Relaxed structures from a DFT study of these cases:
- an N vacancy with added H near the interface of Al2O3 on GaN(0001)
- an N vacancy near the interface of Al2O3 on GaN(0001)

They can include metastable forms and reference structures, such as a clean host or a free molecule. Learned potentials proposed many of the starting structures, and made any amorphous part.

A periodic cell (Al52Ga75H5N74O79, charge +4), relaxed in r2SCAN:
285
Lattice="11.4785 0 0 -0.4415 11.47 0 -0.3313 -0.3754 23.6772" pbc="T T T"
N 2.559 3.99 0.004
N 10.956 4.776 0.001
N 6.993 8.573 0.124
N 6.556 0.2 0.196
N 0.327 1.709 0.151
N 4.744 6.273 0.162
N 1.673 7.07 0.2
N 10.087 7.86 0.231
N 3.913 9.375 0.159
N 9.178 10.888 0.205
N 8.716 2.482 0.259
Ga 5.122 1.444 0.681
Ga 2.15 2.201 0.677
Ga 1.284 5.227 0.729
Ga 2.546 10.647 0.718
Ga 10.515 3.03 0.758
Ga 4.293 4.478 0.754
Ga 3.427 7.609 0.802
Ga 0.395 8.429 0.812
Ga 5.653 9.889 0.807
Ga 10.974 11.363 0.771
Ga 8.326 0.648 0.865
Ga 7.209 3.415 0.884
Ga 10.021 6.125 0.913
Ga 6.261 7.058 0.935
Ga 8.723 9.104 0.866
N 2.115 2.222 2.644
N 5.194 1.469 2.652
N 10.506 2.998 2.699
N 7.384 3.759 2.718
N 4.303 4.511 2.701
N 1.223 5.284 2.681
N 9.631 6.043 2.739
N 3.436 7.585 2.732
N 0.358 8.358 2.738
N 5.654 9.882 2.737
N 2.547 10.647 2.68
N 10.955 11.397 2.712
N 8.294 0.705 2.774
N 6.521 6.827 2.764
N 8.734 9.117 2.782
Ga 3.426 0.955 3.349
Ga 6.509 0.209 3.391
Ga 0.364 1.711 3.357
Ga 8.762 2.483 3.406
Ga 5.59 3.233 3.394
Ga 2.534 3.992 3.358
Ga 10.973 4.744 3.415
Ga 7.85 5.541 3.371
Ga 4.719 6.285 3.402
Ga 1.668 7.065 3.389
Ga 10.075 7.869 3.422
Ga 6.976 8.644 3.446
Ga 3.868 9.386 3.376
Ga 0.805 10.146 3.401
Ga 9.199 10.909 3.417
N 6.515 0.213 5.324
N 3.425 0.966 5.299
N 0.346 1.721 5.306
N 8.74 2.498 5.33
N 5.635 3.253 5.314
N 2.534 4.015 5.305
N 10.944 4.78 5.336
N 7.852 5.553 5.292
N 4.752 6.321 5.322
N 1.661 7.073 5.327
N 10.063 7.844 5.342
N 3.866 9.391 5.317
N 0.785 10.139 5.335
N 9.186 10.912 5.348
N 6.967 8.63 5.359
Ga -0.085 -0.054 6.009
Ga 8.285 0.706 5.987
Ga 5.18 1.47 5.981
Ga 2.102 2.23 5.98
Ga 10.515 2.99 5.993
Ga 7.406 3.771 5.963
Ga 4.302 4.53 5.952
Ga 1.229 5.296 6
Ga 9.615 6.059 5.978
Ga 6.528 6.832 5.962
Ga 3.423 7.609 5.969
Ga 0.351 8.36 6.003
Ga 8.748 9.131 6.005
Ga 5.623 9.906 5.991
Ga 2.541 10.661 5.99
N 8.284 0.706 7.93
N 5.171 1.485 7.923
N 2.092 2.236 7.934
N 10.517 2.992 7.937
N 7.407 3.778 7.896
N 4.308 4.549 7.88
N 9.605 6.062 7.91
N 6.536 6.853 7.89
N 3.421 7.623 7.908
N 0.345 8.362 7.948
N 8.76 9.134 7.938
N 5.62 9.925 7.931
N 2.524 10.669 7.938
N -0.081 -0.059 7.959
N 1.217 5.302 7.956
Ga 8.734 2.495 8.542
Ga 5.631 3.276 8.519
Ga 2.565 4.014 8.546
Ga 4.761 6.344 8.495
Ga 6.972 8.655 8.527
Ga 6.51 0.241 8.592
Ga 3.41 0.969 8.599
Ga 0.342 1.708 8.632
Ga 10.903 4.79 8.581
Ga 7.839 5.567 8.553
Ga 1.672 7.101 8.583
Ga 10.063 7.83 8.594
Ga 3.849 9.41 8.576
Ga 0.784 10.131 8.646
Ga 9.189 10.924 8.603
N 4.77 6.37 10.412
N 8.738 2.507 10.469
N 5.626 3.3 10.452
N 2.595 4.014 10.502
N 10.878 4.795 10.549
N 7.808 5.573 10.5
N 10.063 7.806 10.54
N 6.98 8.707 10.452
N 3.832 9.438 10.53
N 6.485 0.294 10.564
N 3.382 0.98 10.569
N 0.333 1.684 10.623
N 1.687 7.086 10.558
N 0.79 10.089 10.628
N 9.2 10.942 10.554
Ga 7.401 3.77 11.048
Ga 1.224 5.27 10.986
Ga 5.128 1.573 11.147
Ga 10.471 2.985 11.135
Ga 4.365 4.613 11.07
Ga 6.509 6.901 11.059
Ga 3.476 7.629 11.1
Ga 8.762 9.153 11.096
Ga 5.631 9.948 11.082
Ga 8.289 0.743 11.196
Ga 2.084 2.271 11.192
Ga -0.094 -0.131 11.334
Ga 9.528 6.065 11.256
Ga 0.328 8.292 11.255
Ga 2.519 10.685 11.268
H 8.395 0.828 12.745
O 1.206 5.071 12.817
O 6.59 7.388 12.823
O 7.335 3.378 12.872
O 4.753 4.827 12.922
O 3.845 7.518 12.903
O 9.052 9.024 12.927
O 5.355 9.96 12.912
O 4.708 2.083 12.958
O 1.845 2.438 13.103
O 10.438 3.007 13.058
O 9.008 6.161 13.083
O 0.235 7.964 13.169
O -0.298 10.845 13.164
O 2.559 11.06 13.226
Al 5.67 3.437 13.725
Al 8.149 7.693 13.654
Al 0.553 3.643 13.766
Al 5.316 8.303 13.813
Al 8.774 2.806 13.855
Al 3.948 6.078 13.938
Al 0.84 6.448 13.876
Al 4.17 10.728 13.965
Al 3.292 2.196 14.114
Al 10.517 9.268 14.072
Al 1.431 -0.14 14.39
O -0.338 5.37 14.684
Al 9.343 5.718 14.841
O 2.37 6.254 14.812
O 8.619 1.333 14.927
O 6.937 8.584 14.866
O 5.263 0.528 15.01
O 4.098 3.553 14.98
O 5.079 6.803 15.045
O 4.226 9.319 14.997
O 9.01 3.972 15.121
O 9.619 7.633 15.054
O 6.62 2.934 15.189
O 0.716 9.811 15.299
O 9.383 10.204 15.297
O 0.201 0.931 15.375
O 2.708 1.056 15.456
O 1.096 3.493 15.479
Al 6.879 1.146 15.587
O 7.53 5.891 15.579
Al 10.007 0.431 15.653
Al 7.886 9.587 15.999
Al 6.493 7.244 16.104
Al 7.479 4.18 16.188
Al -0.077 4.741 16.383
Al 1.044 2.011 16.54
Al 4.343 0.867 16.591
Al 2.317 6.406 16.579
O 7.064 11.032 16.557
Al 4.266 3.922 16.685
Al 4.008 9.065 16.68
O 9.776 5.729 16.838
Al 9.643 7.525 16.92
O 2.47 8.157 16.897
Al 0.993 9.229 16.917
O 0.749 6.057 17.129
O 7.967 8.163 17.075
O 6.016 1.427 17.206
O 5.888 4.483 17.217
O 5.301 7.991 17.343
O 9.902 0.811 17.37
O 3.717 2.399 17.446
O -0.277 3.246 17.433
O 10.834 8.77 17.398
O 3.894 10.704 17.427
O 3.293 5.215 17.453
O 8.461 3.736 17.695
Al 9.605 2.454 17.898
Al 7.013 0.355 18.088
O 1.246 1.505 18.326
Al 9.189 5.294 18.511
O 1.602 9.911 18.511
O 9.739 7.099 18.948
O 8.16 1.265 19.047
Al 5.923 4.642 18.959
Al 5.096 7.631 19.057
Al 10.279 9.165 19.066
O 8.648 10.025 19.102
Al 9.815 0.303 19.238
Al 3.539 2.379 19.233
O 5.848 10.685 19.22
Al 1.495 -0.008 19.272
Al 0.357 3.178 19.296
Al 4.035 10.59 19.322
O -0.615 10.867 19.338
O 2.223 3.65 19.425
O 10.779 4.804 19.432
O 7.542 5.242 19.444
Al 2.964 5.312 19.355
O 3.757 8.751 19.431
O 4.728 5.95 19.451
O 1.761 6.615 19.496
O 3.406 0.597 19.567
O 10.262 2.208 19.578
Al 1.949 8.415 19.633
O 5.067 3.279 19.735
Al -0.106 6.552 19.678
Al 7.123 9.618 19.782
O 6.548 8 19.926
O 0.14 8.408 20.01
Al 8.547 2.064 20.67
O 1.588 -0.248 21.147
O 9.371 0.507 21.182
Al 7.689 5.126 21.185
O 0.559 3.43 21.272
O 3.147 5.099 21.309
O 3.984 10.607 21.304
O 6.968 2.146 21.424
O 3.526 2.277 21.436
O 8.962 3.883 21.387
O 10.84 6.265 21.471
O 2.032 8.666 21.456
Al 3.199 0.445 21.644
Al 5.453 2.968 21.587
O 7.313 9.676 21.558
Al 10.648 4.465 21.691
O 6.017 4.811 21.727
O 4.865 7.632 21.748
O 10.042 9.201 21.669
Al 0.47 9.598 21.706
Al 2.279 3.605 21.758
O 8.044 6.767 21.806
Al 6.669 8.019 21.841
Al 4.567 5.881 21.956
Al 3.671 8.988 21.97
Al 8.809 10.477 22.038
Al 9.694 7.461 22.06
H -0.026 1.323 22.805
H 6.27 -0.199 22.85
H 8.16 2.084 22.935
H 1.345 6.742 22.856
N 3.096 0.532 23.616
N 5.264 2.868 23.641
N 0.468 9.748 23.671

A periodic cell (Al52Ga75H5N74O79, charge +4), relaxed in r2SCAN:
285
Lattice="11.4785 0 0 -0.4415 11.47 0 -0.3313 -0.3754 23.6772" pbc="T T T"
N 0.816 10.116 0.037
N 8.727 2.45 0.111
N 2.544 4.011 0.062
N 10.926 4.783 0.061
N 4.78 6.272 0.066
N 6.54 0.205 0.24
N 0.325 1.706 0.175
N 1.674 7.067 0.225
N 3.936 9.377 0.165
N 10.054 7.864 0.318
N 6.991 8.576 0.307
N 9.156 10.869 0.297
Ga 5.113 1.48 0.682
Ga 2.153 2.203 0.698
Ga 4.311 4.491 0.743
Ga 2.561 10.649 0.745
Ga 10.476 3.006 0.777
Ga 7.248 3.397 0.81
Ga 1.27 5.231 0.777
Ga 3.448 7.597 0.776
Ga 10.979 11.359 0.802
Ga 8.315 0.685 0.887
Ga 0.408 8.423 0.855
Ga 5.627 9.92 0.892
Ga 9.997 6.12 0.975
Ga 6.233 7.004 0.982
Ga 8.732 9.113 0.995
N 5.188 1.467 2.663
N 2.115 2.217 2.662
N 10.504 2.989 2.714
N 7.402 3.749 2.675
N 4.304 4.52 2.698
N 1.217 5.279 2.714
N 3.447 7.574 2.717
N 2.552 10.637 2.701
N 10.958 11.391 2.737
N 8.29 0.708 2.794
N 9.63 6.038 2.791
N 6.517 6.808 2.8
N 0.361 8.349 2.77
N 5.65 9.882 2.796
N 8.739 9.113 2.876
Ga 6.504 0.22 3.412
Ga 3.43 0.952 3.359
Ga 0.367 1.708 3.372
Ga 8.756 2.486 3.413
Ga 5.603 3.236 3.369
Ga 2.543 3.986 3.364
Ga 10.973 4.729 3.441
Ga 7.847 5.513 3.386
Ga 4.713 6.274 3.425
Ga 1.679 7.056 3.4
Ga 3.861 9.37 3.397
Ga 0.809 10.141 3.421
Ga 10.085 7.855 3.471
Ga 6.968 8.629 3.481
Ga 9.2 10.921 3.45
N 6.517 0.204 5.337
N 3.426 0.955 5.305
N 0.349 1.711 5.316
N 8.742 2.489 5.337
N 5.643 3.245 5.299
N 2.541 4.002 5.31
N 7.853 5.534 5.304
N 4.752 6.306 5.336
N 1.668 7.056 5.332
N 3.865 9.37 5.329
N 0.787 10.124 5.349
N 10.948 4.761 5.356
N 10.071 7.825 5.377
N 6.968 8.611 5.383
N 9.189 10.906 5.372
Ga -0.079 -0.063 6.016
Ga 8.286 0.699 5.995
Ga 5.182 1.465 5.975
Ga 2.105 2.219 5.986
Ga 10.516 2.972 6.007
Ga 7.406 3.754 5.971
Ga 4.307 4.511 5.955
Ga 1.235 5.279 6.008
Ga 9.616 6.037 5.992
Ga 6.53 6.812 5.972
Ga 3.424 7.59 5.98
Ga 0.362 8.341 6.013
Ga 8.752 9.118 6.014
Ga 5.624 9.893 5.992
Ga 2.546 10.65 5.994
N 8.287 0.688 7.931
N 5.175 1.47 7.912
N 2.096 2.22 7.939
N 10.519 2.968 7.949
N 7.412 3.756 7.902
N 4.312 4.525 7.882
N 9.608 6.037 7.92
N 6.54 6.83 7.894
N 3.421 7.592 7.909
N 0.354 8.332 7.949
N 8.767 9.114 7.94
N 5.627 9.902 7.922
N 2.535 10.65 7.932
N -0.072 -0.074 7.958
N 1.219 5.277 7.961
Ga 5.637 3.253 8.517
Ga 4.766 6.321 8.492
Ga 6.977 8.633 8.52
Ga 6.509 0.219 8.577
Ga 3.42 0.952 8.591
Ga 0.351 1.688 8.637
Ga 8.736 2.469 8.551
Ga 2.568 3.996 8.554
Ga 10.907 4.767 8.586
Ga 7.841 5.546 8.554
Ga 1.676 7.07 8.593
Ga 10.07 7.808 8.587
Ga 3.859 9.379 8.556
Ga 0.791 10.104 8.622
Ga 9.195 10.906 8.591
N 5.637 3.271 10.447
N 4.776 6.343 10.403
N 6.99 8.68 10.441
N 6.479 0.262 10.531
N 8.738 2.469 10.479
N 2.599 3.995 10.513
N 7.809 5.551 10.496
N 10.07 7.78 10.53
N 3.85 9.387 10.49
N 9.214 10.919 10.53
N 3.396 0.954 10.555
N 0.345 1.662 10.634
N 10.875 4.766 10.552
N 1.69 7.042 10.567
N 0.799 10.049 10.579
Ga 7.409 3.747 11.037
Ga 1.218 5.233 11.018
Ga 5.143 1.542 11.136
Ga 10.468 2.956 11.133
Ga 4.378 4.587 11.057
Ga 6.509 6.881 11.052
Ga 3.48 7.596 11.091
Ga 8.772 9.136 11.066
Ga 5.635 9.92 11.063
Ga 8.28 0.692 11.188
Ga 2.106 2.242 11.185
Ga 9.529 6.047 11.237
Ga 0.339 8.266 11.236
Ga 2.538 10.626 11.197
Ga -0.073 -0.173 11.296
H 8.299 0.659 12.723
O 6.569 7.389 12.815
O 7.368 3.414 12.872
O 4.796 4.819 12.891
O 1.123 5.008 12.854
O 3.836 7.478 12.895
O 9.06 9.017 12.898
O 5.35 9.932 12.881
O 4.76 2.073 12.955
O 1.909 2.448 13.102
O 10.426 3.002 13.063
O 8.969 6.163 13.063
O 0.232 7.92 13.146
O -0.246 10.756 13.1
O 2.585 10.88 13.079
Al 8.124 7.719 13.614
Al 5.71 3.446 13.721
Al 0.561 3.523 13.764
Al 5.279 8.308 13.785
Al 8.779 2.896 13.885
Al 3.969 6.034 13.926
Al 0.835 6.419 13.89
Al 4.181 10.77 13.932
Al 10.566 9.245 14.007
Al 3.356 2.209 14.104
Al 1.148 11.209 14.3
O 8.681 1.329 14.761
O -0.388 5.505 14.774
Al 9.307 5.737 14.787
O 2.387 6.203 14.791
O 5.517 0.451 14.932
O 6.955 8.583 14.87
O 4.147 3.612 14.961
O 5.085 6.792 15.029
O 9.567 7.641 15.03
O 4.207 9.334 14.957
O 0.429 0.883 15.107
O 3.062 0.783 15.163
O 6.679 2.969 15.193
O 9.04 4.018 15.194
O 9.457 10.213 15.231
Al 10.172 0.47 15.324
O 0.728 9.719 15.272
Al 7.018 1.145 15.533
O 0.84 3.42 15.525
O 7.551 5.901 15.654
Al 7.953 9.61 15.942
Al 6.476 7.254 16.08
Al 7.463 4.18 16.28
Al -0.096 4.795 16.42
Al 4.474 0.827 16.45
O 7.218 11.059 16.529
Al 0.56 1.959 16.618
Al 2.359 6.394 16.554
Al 3.997 9.105 16.635
Al 4.372 3.93 16.707
Al 9.632 7.575 16.823
O 10.36 1.237 16.887
O 2.504 8.149 16.892
Al 0.985 9.168 16.907
O 6.121 1.425 17.14
O 9.771 5.827 17.059
O 0.783 6.11 17.1
O 8.016 8.244 17.123
O 3.785 2.344 17.222
O 5.294 8.029 17.287
O 5.942 4.493 17.383
O 3.927 10.728 17.408
O 3.317 5.203 17.454
O 10.822 8.717 17.481
O -0.317 3.481 17.669
O 8.455 3.58 17.735
Al 7.115 0.37 18.025
Al 9.623 2.3 18.025
O 1.475 1.435 18.12
Al 9.204 4.985 18.482
O 1.57 9.888 18.493
O 8.489 1.075 18.778
Al 3.217 2.317 18.876
Al 5.028 7.696 18.977
Al 10.268 9.261 19.131
Al 1.494 0.002 19.209
Al 5.865 4.643 19.237
O 5.84 10.829 19.219
O 2.075 3.677 19.337
Al 2.909 5.303 19.346
O 7.632 5.449 19.311
O 9.615 7.396 19.346
Al 4.026 10.686 19.3
O -0.656 10.975 19.267
Al 0.268 3.4 19.432
O 3.764 8.831 19.431
O 4.656 6.066 19.481
O 1.685 6.652 19.522
O 8.668 10.056 19.533
O 3.35 0.628 19.583
O 10.535 2.106 19.605
O 4.746 3.252 19.575
O 10.619 4.944 19.644
Al 9.843 0.43 19.732
O 6.604 8.123 19.685
Al 1.952 8.455 19.655
Al -0.153 6.673 19.87
Al 7.985 7.054 19.852
Al 7.026 9.821 19.936
O 0.148 8.522 20.11
O 1.559 -0.242 21.135
H 8.242 4.247 21.161
O 6.656 1.944 21.333
O 0.537 3.596 21.342
O 5.844 4.695 21.315
O 3.063 5.14 21.283
O 3.979 10.657 21.299
Al 5.239 2.947 21.413
O 9.276 0.579 21.459
O 8.964 3.706 21.527
O 2.075 8.677 21.481
Al 3.168 0.488 21.64
O 3.433 2.303 21.566
O 10.84 6.356 21.631
O 8.056 7.182 21.634
O 4.955 7.695 21.713
O 7.129 9.781 21.699
Al 2.257 3.651 21.838
Al 10.599 4.549 21.801
Al 4.595 5.867 21.796
O 10.068 9.296 21.799
Al 0.509 9.623 21.758
Al 8.257 2.018 21.895
Al 3.704 9.038 21.974
Al 9.713 7.582 22.175
Al 6.629 8.14 22.159
Al 8.746 10.437 22.154
H -0.021 1.312 22.83
H 6.23 -0.199 22.894
H 1.331 6.726 22.881
N 3.086 0.525 23.637
N 5.258 2.89 23.654

A periodic cell (Al52Ga75H5N74O79, charge +3, net moment 1 μB), relaxed in r2SCAN:
285
Lattice="11.4785 0 0 -0.4415 11.47 0 -0.3313 -0.3754 23.6772" pbc="T T T"
N 2.545 4 0.02
N 10.937 4.786 0.037
N 0.798 10.111 0.006
N 6.995 8.544 0.128
N 6.556 0.18 0.204
N 0.331 1.707 0.16
N 4.769 6.271 0.171
N 1.691 7.069 0.214
N 10.073 7.84 0.242
N 3.916 9.371 0.167
N 9.169 10.904 0.214
N 8.704 2.504 0.275
Ga 5.162 1.471 0.679
Ga 2.157 2.203 0.683
Ga 4.298 4.479 0.747
Ga 1.252 5.243 0.75
Ga 2.553 10.645 0.723
Ga 10.508 3.027 0.764
Ga 7.279 3.665 0.828
Ga 3.468 7.595 0.812
Ga 0.38 8.395 0.817
Ga 5.668 9.849 0.811
Ga 10.972 11.358 0.776
Ga 8.309 0.682 0.869
Ga 9.788 6.07 0.877
Ga 6.436 6.886 0.888
Ga 8.718 9.104 0.859
N 5.195 1.468 2.655
N 2.116 2.222 2.651
N 10.506 2.997 2.707
N 7.387 3.763 2.735
N 4.306 4.51 2.701
N 1.226 5.283 2.697
N 3.439 7.584 2.742
N 0.36 8.356 2.746
N 5.656 9.879 2.744
N 2.549 10.646 2.686
N 10.956 11.396 2.717
N 8.294 0.705 2.781
N 9.627 6.041 2.764
N 6.527 6.823 2.779
N 8.734 9.116 2.781
Ga 3.433 0.956 3.343
Ga 6.51 0.207 3.384
Ga 0.362 1.713 3.356
Ga 8.749 2.49 3.395
Ga 5.608 3.233 3.377
Ga 2.541 3.995 3.355
Ga 10.966 4.754 3.406
Ga 7.849 5.538 3.394
Ga 4.736 6.289 3.389
Ga 1.671 7.065 3.388
Ga 10.073 7.856 3.411
Ga 6.973 8.629 3.433
Ga 3.872 9.383 3.374
Ga 0.805 10.142 3.397
Ga 9.196 10.906 3.411
N 6.516 0.212 5.324
N 3.427 0.965 5.3
N 0.348 1.72 5.309
N 8.741 2.497 5.332
N 5.636 3.251 5.312
N 2.537 4.014 5.308
N 10.946 4.779 5.339
N 7.852 5.552 5.321
N 4.754 6.32 5.321
N 1.662 7.073 5.332
N 10.064 7.844 5.343
N 3.868 9.39 5.32
N 0.786 10.138 5.337
N 9.187 10.911 5.349
N 6.969 8.628 5.359
Ga 4.306 4.53 5.944
Ga -0.085 -0.055 6.003
Ga 8.287 0.706 5.979
Ga 5.182 1.471 5.974
Ga 2.104 2.23 5.974
Ga 10.514 2.99 5.987
Ga 7.405 3.767 5.962
Ga 1.229 5.294 5.994
Ga 9.618 6.059 5.977
Ga 6.528 6.832 5.962
Ga 3.427 7.606 5.963
Ga 0.35 8.359 5.998
Ga 8.749 9.129 5.997
Ga 5.627 9.905 5.983
Ga 2.543 10.66 5.985
N 8.286 0.705 7.929
N 5.171 1.484 7.922
N 2.094 2.235 7.934
N 10.518 2.991 7.937
N 7.407 3.776 7.902
N 4.31 4.549 7.879
N 9.608 6.062 7.916
N 6.536 6.854 7.895
N 3.423 7.622 7.908
N 0.346 8.362 7.949
N 8.762 9.134 7.938
N 5.622 9.924 7.93
N 2.525 10.668 7.937
N -0.08 -0.06 7.959
N 1.218 5.301 7.958
Ga 8.736 2.494 8.538
Ga 5.632 3.275 8.515
Ga 2.567 4.014 8.54
Ga 7.84 5.567 8.549
Ga 4.762 6.343 8.491
Ga 6.973 8.655 8.523
Ga 6.511 0.24 8.586
Ga 3.412 0.968 8.594
Ga 0.343 1.707 8.626
Ga 10.905 4.789 8.577
Ga 1.673 7.101 8.578
Ga 10.064 7.83 8.591
Ga 3.852 9.409 8.57
Ga 0.785 10.13 8.641
Ga 9.19 10.922 8.598
N 4.772 6.37 10.412
N 8.739 2.506 10.468
N 5.626 3.299 10.452
N 2.597 4.014 10.501
N 10.878 4.794 10.55
N 7.809 5.572 10.501
N 10.064 7.806 10.54
N 6.982 8.708 10.452
N 3.834 9.438 10.526
N 6.486 0.295 10.562
N 3.382 0.979 10.568
N 0.333 1.683 10.622
N 1.689 7.086 10.557
N 0.791 10.088 10.627
N 9.202 10.943 10.554
Ga 7.401 3.769 11.045
Ga 1.225 5.269 10.982
Ga 5.128 1.572 11.144
Ga 10.472 2.984 11.133
Ga 4.366 4.612 11.067
Ga 6.511 6.902 11.058
Ga 3.478 7.629 11.095
Ga 8.764 9.154 11.095
Ga 5.632 9.949 11.079
Ga 8.29 0.743 11.192
Ga 2.084 2.271 11.188
Ga -0.091 -0.131 11.332
Ga 9.528 6.064 11.255
Ga 0.33 8.291 11.253
Ga 2.521 10.683 11.264
H 8.39 0.829 12.744
O 1.205 5.069 12.813
O 6.594 7.391 12.822
O 7.332 3.375 12.87
O 4.754 4.827 12.922
O 3.853 7.523 12.899
O 9.057 9.027 12.927
O 5.359 9.963 12.91
O 4.705 2.082 12.957
O 1.844 2.44 13.101
O 10.436 3.003 13.057
O 9.008 6.163 13.084
O 0.237 7.962 13.169
O -0.293 10.847 13.164
O 2.563 11.049 13.217
Al 5.668 3.434 13.726
Al 8.154 7.697 13.655
Al 0.549 3.644 13.767
Al 5.32 8.308 13.813
Al 8.771 2.804 13.853
Al 3.954 6.082 13.932
Al 0.839 6.444 13.874
Al 4.173 10.731 13.963
Al 3.288 2.201 14.114
Al 10.523 9.27 14.075
Al 1.438 -0.139 14.392
O -0.341 5.358 14.674
Al 9.341 5.718 14.844
O 2.375 6.254 14.799
O 8.622 1.332 14.928
O 6.941 8.589 14.865
O 5.274 0.526 15.009
O 4.102 3.551 14.981
O 5.082 6.808 15.042
O 4.232 9.322 14.997
O 9.003 3.974 15.116
O 9.623 7.635 15.054
O 6.622 2.932 15.187
O 0.712 9.81 15.296
O 9.383 10.207 15.294
O 0.204 0.932 15.373
O 2.72 1.041 15.437
O 1.098 3.49 15.478
Al 6.882 1.145 15.589
O 7.524 5.891 15.578
Al 10.011 0.432 15.656
Al 7.889 9.589 16.002
Al 6.494 7.249 16.106
Al 7.474 4.18 16.19
Al -0.079 4.743 16.381
Al 4.344 0.867 16.589
Al 1.021 2.017 16.554
Al 2.322 6.412 16.567
O 7.068 11.034 16.562
Al 4.264 3.919 16.69
Al 4.01 9.071 16.682
O 9.771 5.728 16.826
Al 9.647 7.525 16.926
O 2.473 8.162 16.883
Al 0.991 9.227 16.916
O 0.743 6.081 17.089
O 7.968 8.162 17.07
O 6.018 1.429 17.204
O 5.887 4.477 17.224
O 5.303 7.997 17.34
O 9.912 0.81 17.372
O 3.712 2.394 17.442
O -0.28 3.24 17.424
O 3.283 5.213 17.439
O 10.829 8.782 17.396
O 3.894 10.709 17.427
O 8.463 3.735 17.687
Al 9.6 2.45 17.905
Al 7.015 0.362 18.093
O 1.251 1.49 18.314
Al 9.184 5.296 18.506
O 1.596 9.906 18.51
O 9.735 7.108 18.932
O 8.17 1.279 19.038
Al 5.916 4.643 18.973
Al 5.09 7.636 19.057
Al 10.275 9.165 19.07
O 8.643 10.029 19.101
Al 9.817 0.304 19.247
Al 3.515 2.379 19.233
O 5.847 10.697 19.225
Al 1.496 -0.011 19.274
Al 0.34 3.219 19.311
Al 4.032 10.593 19.33
O -0.617 10.866 19.344
O 2.202 3.658 19.401
O 10.783 4.824 19.378
O 7.545 5.236 19.443
Al 2.959 5.314 19.354
O 4.716 5.955 19.427
O 3.75 8.755 19.416
O 1.751 6.616 19.483
O 3.399 0.594 19.565
O 10.268 2.216 19.581
Al 1.943 8.415 19.637
O 5.041 3.279 19.731
Al -0.119 6.552 19.687
Al 7.119 9.624 19.791
O 6.541 8.01 19.923
O 0.132 8.404 20.013
Al 8.551 2.077 20.673
O 1.585 -0.25 21.153
O 9.364 0.508 21.175
Al 7.689 5.131 21.194
O 0.549 3.47 21.276
O 3.142 5.101 21.305
O 3.975 10.605 21.303
O 6.964 2.167 21.397
O 3.495 2.281 21.432
O 8.972 3.889 21.382
O 10.824 6.257 21.468
O 2.031 8.666 21.455
Al 5.449 2.982 21.595
O 7.309 9.682 21.563
Al 3.193 0.448 21.661
O 5.999 4.823 21.68
O 4.856 7.634 21.737
O 10.04 9.205 21.676
Al 0.469 9.598 21.726
Al 2.269 3.617 21.786
Al 10.639 4.469 21.775
O 8.047 6.785 21.772
Al 6.666 8.02 21.853
Al 4.558 5.885 21.975
Al 3.668 8.988 21.985
Al 9.688 7.463 22.076
Al 8.804 10.483 22.051
H -0.024 1.318 22.814
H 6.274 -0.219 22.86
H 1.365 6.738 22.871
H 8.164 2.101 22.95
N 3.111 0.538 23.627
N 5.287 2.885 23.638
